Simulation summary

DFT-r2SCAN predicts that Ag₈Sb₅As₃S₁₆ (space group No. 1) has a ∂E_g/∂p of -58.7 meV/GPa, a theoretical band gap volume deformation potential of 2.36 eV, a theoretical hydrostatic deformation potential of the lowest direct gap (dE/d ln V) of 2.13 eV and an incompressibility K of 40.1 GPa.